Q: What does PBEsol give for Hf2VMoN2 (Amm2)?
A: The formation energy is -1.03 eV per atom.

Task: estimate the PBEsol result for VTaS4 (P2_12_12, No. 18).
Answer: N(E) within ~0.4 eV of EF 0.622 states/eV per atom and ΔE relative to the P2/c configuration 0.021 meV atom⁻¹

Task: estimate the TM result for La2RhPdB2N2 (P-4m2, No. 115).
Answer: cell volume per atom 14.0 A^3/atom

Q: What does PET-OMat-S (machine-learned potential) give for CrAu5 (Cmmm) (-3.6% uniaxial strain along [010])?
A: The cell volume per atom is 17.4 A^3/atom.

Task: estimate the PBEsol result for Sr2BiI (R-3m, No. 166) (remark: doubtful).
Answer: ε(0) 13.9

Task: estimate the PET-MAD-S 1.6 (machine-learned potential) result for Pb7S5Se2 (C2/m, No. 12) (+3% biaxial strain parallel to (001), zero out-of-plane strain).
Answer: total energy per atom referenced to zero strain 17.47 meV atom⁻¹ and ⟨σ∥⟩ (tension positive) 3.175 GPa

Task: estimate the PBEsol result for MnPd11 (Immm, No. 71) (-0.8% (001) biaxial strain) (remark: not the ground state).
Answer: unit-cell parameter a 3.834 angstrom, lattice parameter b 7.684 angstrom, unit-cell edge length c 11.73 angstrom, volumetric mass density 11.78 g/cm^3, mean nearest-neighbour distance 2.699 angstrom and minimum first-shell distance around Pd 2.679 angstrom

Task: estimate the N12 result for Y6IrO12 (R-3, No. 148) (remark: doubtful: it includes the strain energy of another functional's geometry).
Answer: formation energy -2.95 eV per atom